Ga3AlP4 (P-43m, No. 215), Co atom occupying an Al lattice site, an ordered alloy; DD-RSH-CAM; Co–P nearest-neighbour bond length for charge 0: 2.38 angstrom; Co dopant offset from the lattice site at q = 0: 0.01 angstrom; Co–P nearest-neighbour bond length for charge -1: 2.38 angstrom; Co dopant offset from the lattice site at q = -1: 0.00 angstrom